First-principles data

Compound; Symmetry; Case; Theory; Remark; Result
AsSeCl; P3m1; sheet, 3-layer stack; rSCAN; doubtful; work function 4.1 eV
BaMgPtGe2; I-4m2; (100) surface, 4.4 Å film; DFT-LDA; doubtful; density of states within about 0.2 eV of the Fermi level 0.525 states/eV per atom
C15 uranium dialuminide; -; Sc replacing U (Sc_U), on 1 of 8 sublattice sites; HSE; doubtful: the cells may be in different spin or electronic states, so their differences needn't come from the stated change; "density of states within about 0.4 eV of the Fermi level 0.550 states/eV per atom; spin polarisation near the Fermi level 17.78 %; net spin moment of the cell 20.3 μB; largest spin moment on one atom 2.553 μB"
infinite-layer CaFeO2; P4/mmm; -; PET-OMat-S (machine-learned potential); -; energy of mixing from CaO and FeO in the Fm-3m structure 67.26 meV/atom
Sc3SnO; P4/mbm; (101) slab, film thickness 12.7 Å; HSE; doubtful: it includes the strain energy of another functional's geometry; surface energy 1.2 J/m²
La4Cu2O; I4/mmm; (100) slab, film thickness 7.4 Å; HISS; doubtful: it includes the strain energy of another functional's geometry; surface energy 0.9 J/m²
Fe2Pt3Ni4; C2/m; -; HSE12; doubtful: the cell isn't fully relaxed; computed band gap 0.0 eV
V3Mo4; I4/mmm; (100) slab, film thickness 6.1 Å; HSE; -; computed band gap 0.0 eV
Au5Ag; P4/mmm; -; DFT-LDA; -; density of states within about 0.4 eV of the Fermi level 0.302 states/eV per atom
stannite-type Cu2HgSnSe4; -; Be replacing Sn (Be_Sn), on 1 of 4 sublattice sites; GGA-PBEsol; doubtful: the moment doesn't fit the electron count, so bands are partly filled on this k-mesh; "net spin moment of the cell 0.517 μB; largest spin moment on one atom 0.025 μB"
Y6GaSn2; P-62m; -; GGA-PBEsol; -; density of states within about 0.4 eV of the Fermi level 1.378 states/eV per atom
Al2SiS; I-42d; (110) slab, film thickness 11.7 Å; r2SCAN+D4; -; electron affinity 4.4 eV